According to HSE06 on r2SCAN geometries, a Ga atom (neighbours O at 1.82, 1.84, 1.85 and 1.89 Å; nearest metal Zn at 2.71 Å; 4.13 Å from the defect) at an O vacancy (charge +1; the missing O was bonded to 2 In, 1 Ga and 1 Zn; nearest metals Ga at 1.9 Å, Zn at 2.4 Å, In at 2.7 Å, In at 2.8 Å and Zn at 3.4 Å) in low-density a-InGaZnO4 (ρ = 4.75 g/cm³) (remark: not checked against measurements; a learned potential made the glass; this method's Ga and In couplings were 30 to 70% too small in two measured radicals; the isotropic part lacks core polarization; this form is never the stable one in HSE06) has a ⁶⁹Ga isotropic HFC constant of 42.2 MHz, a smallest-magnitude principal value of the ⁶⁹Ga hyperfine tensor of 39.6 MHz, a ⁶⁹Ga hyperfine coupling Ayy (intermediate-magnitude principal value) of 40.2 MHz and a largest-magnitude principal value of the ⁶⁹Ga hyperfine tensor of 46.8 MHz.